Computed values

Within DFT (LDA), the (11-20) surface of Cd3HgTe4 (space group P3m1) (4.6 Å film) is found to have a CBM depth below vacuum of 3.44 eV.